{"formula": "bare Au(111)", "case": "ordered monolayer of the thiol C12H10S (R-SH → RS* + ½ H2, R = biphenyl-4-yl), 3.43 molecules per nm², 1 per cell", "xc": "optB88-vdW on rev-vdW-DF2 geometries", "remark": "not checked against measurements; without the metal adatoms that real thiolates bind; without the herringbone reconstruction", "energy of reaction per attached molecule starting from the unfunctionalised substrate and the gas (negative if downhill) [eV]": -1.49}
{"formula": "bare Mo(110)", "case": "ordered monolayer of the carboxylic acid C11H5F17O2 (R-COOH → RCOO* + ½ H2, R = 1H,1H,2H,2H-perfluorodecyl), 3.58 molecules per nm², 1 per cell", "xc": "BEEF-vdW on rev-vdW-DF2 geometries", "remark": "not checked against measurements; a carboxylate has bent over, and binds through its carbon too", "energy of reaction per attached molecule starting from the unfunctionalised substrate and the gas (negative if downhill) [eV]": -2.62}
{"formula": "hydroxyl-covered (0001) plane of α-phase Al2O3 with 15.3 × 10¹⁴ bridging OH groups per cm²", "case": "ordered monolayer of the silanetriol C18H40O3Si (O-H* + R-Si(OH)3 → O-Si(OH)2R* + H2O, R = octadecyl), grafting density 3.41 molecules/nm², 2 per simulation cell", "xc": "BEEF-vdW on rev-vdW-DF2 geometries", "remark": "not checked against measurements; the silanes aren't cross-linked", "energy of reaction per attached molecule starting from the unfunctionalised substrate and the gas (negative if downhill) [eV]": -1.18}
{"formula": "bare Co(0001) substrate", "case": "ordered monolayer of the phosphonic acid C8H19O3P (R-PO(OH)2 → RPO3H* + ½ H2, R = octyl), grafting density 3.17 molecules/nm², 1 per simulation cell", "xc": "r²SCAN+rVV10 on rev-vdW-DF2 geometries", "remark": "not checked against measurements", "energy of reaction per attached molecule starting from the unfunctionalised substrate and the gas (negative if downhill) [eV]": -2.34, "substrate work function before coating [eV]": 5.11}
{"formula": "unmodified WO3(001) in the monoclinic phase", "case": "ordered monolayer of the sulfonic acid C12H26O3S (R-SO3H → RSO3* + H*, R = dodecyl, H* on a surface anion), grafting density 3.69 molecules/nm², 2 per simulation cell", "xc": "r²SCAN+rVV10 on rev-vdW-DF2 geometries", "remark": "not checked against measurements; protons moved, so the layer isn't quite the equation's product", "energy of reaction per attached molecule starting from the unfunctionalised substrate and the gas (negative if downhill) [eV]": -2.38}
{"formula": "bare Cu(100) substrate", "case": "ordered monolayer of the phosphonic acid C12H27O3P (R-PO(OH)2 → RPO3* + H2, R = dodecyl), grafting density 4.51 molecules/nm², 2 per simulation cell", "xc": "r²SCAN+rVV10 on rev-vdW-DF2 geometries", "remark": "not checked against measurements", "energy of reaction per attached molecule starting from the unfunctionalised substrate and the gas (negative if downhill) [eV]": -2.34, "substrate work function before coating [eV]": 4.65}
{"formula": "Si(111), with one H on each top Si atom", "case": "ordered monolayer of the alkene C8H8 (Si-H* + R-CH=CH2 → Si-CH2CH2R*, R = phenyl), 3.13 molecules per nm², 2 per cell", "xc": "optB88-vdW on rev-vdW-DF2 geometries", "remark": "not checked against measurements", "energy of reaction per attached molecule starting from the unfunctionalised substrate and the gas (negative if downhill) [eV]": -1.67}
{"formula": "bare Ru(0001)", "case": "ordered monolayer of the thiol C8H18S (R-SH → RS* + ½ H2, R = octyl), 3.97 molecules per nm², 1 per cell", "xc": "r²SCAN+rVV10 on rev-vdW-DF2 geometries", "remark": "not checked against measurements", "energy of reaction per attached molecule starting from the unfunctionalised substrate and the gas (negative if downhill) [eV]": -2.93, "substrate work function before coating [eV]": 5.17}
{"formula": "unmodified ZrO2(-111) in the monoclinic phase", "case": "ordered monolayer of the alcohol C12H26O (R-OH → RO* + H*, R = dodecyl, H* on a surface anion), grafting density 2.25 molecules/nm², 1 per simulation cell", "xc": "BEEF-vdW on rev-vdW-DF2 geometries", "remark": "not checked against measurements", "energy of reaction per attached molecule starting from the unfunctionalised substrate and the gas (negative if downhill) [eV]": -1.89}
{"formula": "bare Ir(111)", "case": "ordered monolayer of the carboxylic acid C19H38O2 (R-COOH → RCOO* + ½ H2, R = octadecyl), 5.24 molecules per nm², 1 per cell", "xc": "r²SCAN+rVV10 on rev-vdW-DF2 geometries", "remark": "not checked against measurements; a thicker slab probably binds a little more strongly", "energy of reaction per attached molecule starting from the unfunctionalised substrate and the gas (negative if downhill) [eV]": -2.18}
{"formula": "TiO2(101) (anatase, clean surface)", "case": "ordered monolayer of the thiol C2H6S (R-SH → RS* + H*, R = ethyl, H* on a surface anion), grafting density 3.45 molecules/nm², 2 per simulation cell", "xc": "rev-vdW-DF2", "remark": "not checked against measurements; protons moved, so the layer isn't quite the equation's product", "energy of reaction per attached molecule starting from the unfunctionalised substrate and the gas (negative if downhill) [eV]": -0.90, "areal reaction energy ΔE/A (uncoated surface and gas as reference, ΔE < 0 favorable) [eV/nm²]": -3.1}
{"formula": "bare Ag(111) substrate", "case": "ordered monolayer of the phosphonic acid C4H11O3P (R-PO(OH)2 → RPO3H* + ½ H2, R = butyl), grafting density 3.47 molecules/nm², 1 per simulation cell", "xc": "optB88-vdW on rev-vdW-DF2 geometries", "remark": "not checked against measurements", "energy of reaction per attached molecule starting from the unfunctionalised substrate and the gas (negative if downhill) [eV]": -1.60}
{"formula": "bare Cu2O(111)", "case": "ordered monolayer of the amine C4H11N (R-NH2 → RNH2*, R = butyl), 3.23 molecules per nm², 1 per cell", "xc": "rev-vdW-DF2", "remark": "not checked against measurements; a non-stoichiometric surface may be more stable; includes a rearrangement of the surface", "energy of reaction per attached molecule starting from the unfunctionalised substrate and the gas (negative if downhill) [eV]": -1.93, "areal reaction energy ΔE/A (uncoated surface and gas as reference, ΔE < 0 favorable) [eV/nm²]": -6.2}
{"formula": "bare W(110) substrate", "case": "ordered monolayer of the amine C18H39N (R-NH2 → RNH2*, R = octadecyl), grafting density 3.54 molecules/nm², 1 per simulation cell", "xc": "optB88-vdW on rev-vdW-DF2 geometries", "remark": "not checked against measurements", "energy of reaction per attached molecule starting from the unfunctionalised substrate and the gas (negative if downhill) [eV]": -3.30}
{"formula": "pristine (100) face of TiN", "case": "ordered monolayer of the carboxylic acid C7H6O2 (R-COOH → RCOO* + ½ H2, R = phenyl), grafting density 3.74 molecules/nm², 1 per simulation cell", "xc": "BEEF-vdW on rev-vdW-DF2 geometries", "remark": "not checked against measurements", "energy of reaction per attached molecule starting from the unfunctionalised substrate and the gas (negative if downhill) [eV]": -2.34, "substrate work function before coating [eV]": 3.15}
{"formula": "unmodified HfO2(-111) in the monoclinic phase", "case": "ordered monolayer of the sulfonic acid C4H10O3S (R-SO3H → RSO3* + H*, R = butyl, H* on a surface anion), grafting density 2.29 molecules/nm², 1 per simulation cell", "xc": "r²SCAN+rVV10 on rev-vdW-DF2 geometries", "remark": "not checked against measurements", "energy of reaction per attached molecule starting from the unfunctionalised substrate and the gas (negative if downhill) [eV]": -3.76}
{"formula": "bare rutile SnO2(110)", "case": "ordered monolayer of the thiol C18H38S (R-SH → RS* + H*, R = octadecyl, H* on a surface anion), grafting density 4.66 molecules/nm², 2 per simulation cell", "xc": "BEEF-vdW on rev-vdW-DF2 geometries", "remark": "not checked against measurements; sensitive to the slab's thickness; the slab's gap closes, so charge may pass between its sides", "energy of reaction per attached molecule starting from the unfunctionalised substrate and the gas (negative if downhill) [eV]": -1.82}
{"formula": "α-quartz SiO2(0001) slab with a geminal hydroxyl coverage of 9.7 OH/nm²", "case": "ordered monolayer of the aminosilane C15H35NOSi (O-H* + R-SiMe2(NMe2) → O-SiMe2R* + HNMe2, R = 11-hydroxyundecyl), grafting density 2.44 molecules/nm², 2 per simulation cell", "xc": "rev-vdW-DF2", "remark": "not checked against measurements", "energy of reaction per attached molecule starting from the unfunctionalised substrate and the gas (negative if downhill) [eV]": -1.25, "areal reaction energy ΔE/A (uncoated surface and gas as reference, ΔE < 0 favorable) [eV/nm²]": -3.1}